Computed values

formula & symmetry & functional & lowest direct band-to-band transition energy minus band gap in DD-r2SCANH [eV] \\
\hline
γ-LiBO2 & - & DD-r²SCANH & 0.03 \\
HgKAsO4 & No. 43 & DD-r²SCANH with spin-orbit coupling & 0.37 \\
CaInF3 & R3m & DD-r²SCANH with spin-orbit coupling & 0.46 \\
PbSr2Se3 & No. 139 & DD-r²SCANH with spin-orbit coupling & 0.00 \\
PbLi2S2 & No. 164 & DD-r²SCANH with spin-orbit coupling & 0.00 \\
KNaAs2H4 & I4/mcm & DD-r²SCANH with spin-orbit coupling & 0.35 \\
InMg2NaS4 & No. 65 & DD-r²SCANH with spin-orbit coupling & 0.18 \\
SnP2Se6 & Fdd2 & DD-r²SCANH with spin-orbit coupling & 0.06 \\
LiGeBr3 & No. 62 & DD-r²SCANH with spin-orbit coupling & 0.13 \\
PbO & No. 129 & DD-r²SCANH with spin-orbit coupling & 0.69 \\
Ba2LuTaO6 & Fm-3m & DD-r²SCANH with spin-orbit coupling & 0.00 \\
α-TeO2 & P41212 & DD-r²SCANH with spin-orbit coupling & 0.08 \\
sillenite Bi12PbO20 & - & DD-r²SCANH with spin-orbit coupling & 0.00 \\
HgCuAgI2Br2 & No. 5 & DD-r²SCANH with spin-orbit coupling & 0.00 \\
Sr2GeO4 & No. 70 & DD-r²SCANH with spin-orbit coupling & 0.11 \\
tetragonal CsAuCl3 perovskite & I4/mmm & DD-r²SCANH with spin-orbit coupling & 0.04 \\